We ran r2SCAN meta-GGA on hexagonal SrZnOS (strontium zinc oxysulfide) [P6$_{3}$mc, no. 186] (at 300 K) and found that its median free path (heat carriers) is 30 nm, its median speed (heat carriers) is 2.6 km/s and its median lifetime (heat carriers) is 9.9 ps.
We ran r2SCAN meta-GGA on cubic CuTi$_{2}$S$_{4}$ and found that its nearest neighbours (Cu–S) is 2.24 Å and its nearest neighbours (Ti–S) is 2.45 Å.
We ran r2SCAN with spin–orbit coupling on electron carriers in triclinic Na$_{3}$MgHP$_{2}$O$_{8}$ [P-1, no. 2] and found that its highest power factor over relaxation time (300 K) is 2.9 ×10¹⁰ W/(m K² s), its highest power factor over relaxation time (600 K) is 8.2 ×10¹⁰ W/(m K² s) and its highest power factor over relaxation time (900 K) is 15 ×10¹⁰ W/(m K² s).
When orthorhombic Cs$_{2}$Al$_{2}$As$_{2}$O$_{7}$ [Imm2, no. 44] is calculated with r2SCAN meta-GGA, the nearest neighbours (Al–O) is 1.72 Å, the nearest neighbours (As–O) is 1.76 Å and the nearest neighbours (Cs–O) is 3.05 Å.